Simulation summary

Formula; Method; Remark; Rate per path of exchange with a surface atom (25 °C) [s⁻¹]; Rate per path of exchange with a surface atom (100 °C) [s⁻¹]; Rate per path of exchange with a surface atom (250 °C) [s⁻¹]; Rate per path of exchange with a surface atom (400 °C) [s⁻¹]
Rh adatom on Mo(211); transition-state theory on r2SCAN+rVV10; "this method missed its lab check on barriers; the program warned about an electronic state; the slab's magnetism may be an artefact; the prefactor is assumed, and may be tenfold off"; 2.8e-14; 4.4e-09; 0.0037; 7.1